Computed values

[DFT-r2SCAN] monoclinic Ca3Mg3N4 (C2, monoclinic) (remark: doubtful: the cell and its end members may not have kept one structure): enthalpy of mixing ΔH_mix from the R-3c end members Ca3N2 and Mg3N2 = 78.40 meV/atom